Formula	Space group	System	Functional	Result
tetragonal barium iridium oxide (Ba2IrO4)	#139	+1% biaxial strain in the (001) plane	DFT (PBEsol)	average volume per atom 15.3 Å^3/atom
MgIn2O4	Cmce	-	r²SCAN0	calculated minimum direct band gap 3.325 eV
cubic LiMgNiPb intermetallic	#216	-	DFT (PBEsol)	average volume per atom 16.1 Å^3/atom
D019 Ni3In	-	at 16 GPa	HSE12s	DOS near EF (about ±0.2 eV) 0.254 states/eV per atom; spin polarisation of the electronic states near the Fermi level -28.81 %; largest single-site spin moment (m_max) 0.765 Bohr magnetons